First-principles data

According to r²SCAN, Ca₃Cd₂O₅ (C2/m) has an average QTAIM charge of Ca of 1.54 e, an average QTAIM charge of Cd of 1.19 e and an average QTAIM charge of O of -1.40 e.
According to r²SCAN, SrNiIrGe₂ (I-4m2) has an average QTAIM charge of Sr of 1.40 e, an average QTAIM charge of Ni of -0.08 e, an average QTAIM charge of Ir of -1.01 e and an average QTAIM charge of Ge of -0.15 e.
At the r²SCAN level, BaRhPF (P4/nmm) shows an average QTAIM charge of Ba of 1.54 e, an average QTAIM charge of Rh of -0.19 e, an average QTAIM charge of P of -0.50 e and an average QTAIM charge of F of -0.85 e.
At the r2SCAN+rVV10 level, C10H11ClN2O2S (P-1) shows an average QTAIM charge of C of 0.38 e, an average QTAIM charge of H of 0.14 e, an average QTAIM charge of O of -1.20 e, an average QTAIM charge of N of -1.32 e, an average QTAIM charge of S of 0.01 e and an average QTAIM charge of Cl of -0.26 e.
According to r²SCAN, Ca₂Zn₂In (Immm) has an average QTAIM charge of Ca of 1.33 e, an average QTAIM charge of Zn of -0.81 e and an average QTAIM charge of In of -1.05 e.
At the r2SCAN+rVV10 level, Sr₂ZnO₂IBr (I4mm) shows an average QTAIM charge of Sr of 1.56 e, an average QTAIM charge of Zn of 1.21 e, an average QTAIM charge of O of -1.41 e, an average QTAIM charge of I of -0.74 e and an average QTAIM charge of Br of -0.77 e.
According to r²SCAN, HfPdAu (Cmmm) has an average QTAIM charge of Hf of 1.86 e, an average QTAIM charge of Pd of -0.86 e and an average QTAIM charge of Au of -1.00 e.
At the r2SCAN+U level, Fe₂PaVO₈ (I-4m2) shows an average QTAIM charge of Fe of 1.84 e, an average QTAIM charge of Pa of 3.02 e, an average QTAIM charge of V of 2.39 e and an average QTAIM charge of O of -1.14 e.